DFT results

ordered Ba0.25Sr0.75ZrO3 (#111), under biaxial strain of +1% in the (001) plane by r2SCAN meta-GGA (remark: doubtful) => directionally averaged hole effective mass (harmonic mean) 2.674 m₀
ordered PdGe1.5Si0.5 (#39) by PET-OMat-S (machine-learned potential) => K0 108 GPa
Ca2Cu3As (#166) by PET-OMat-S (machine-learned potential) => formation enthalpy -0.31 eV per atom
ordered AlTe0.5Se0.5 (#156) by HSE06+D3 => calculated electronic band gap 1.83 eV